Simulation summary

1. adsorbed cyclo-C(CH2CH3)(O)CHCHCHCH on the (10-15) surface of ruthenium: r2SCAN+rVV10//rev-vdW-DF2 (remark: the same calculation in rev-vdW-DF2 missed its lab check) formation energy (against CH4(g), H2O(g) and H2(g)) 5.52 eV